Simulation summary

Crystal	Case	Theory	Remark	E_act (adsorbed reactants → TS) [eV]
non-crystalline SiO2 bearing 4.1 surface OH groups per nm²	reaction O-H* + SiH3(NiPr2) → O-SiH2(NiPr2)* + H2 (first ligand exchange), 1.45 nm² supercell	RPBE//r2SCAN+rVV10	r2SCAN+rVV10 missed its lab check on barriers; one patch of a glass that a learned potential made	1.42